DFT results

trisilylamine adsorbed on bare InP(110), associative (non-dissociative) adsorption at 0.68 nm⁻² / r2SCAN+rVV10 / shortest interfacial H-In bond, adsorbate H to substrate In: 2.29 Å / maximum change in Si–H bond length upon adsorption: 0.030 Å / maximum change in Si–N bond length upon adsorption: 0.022 Å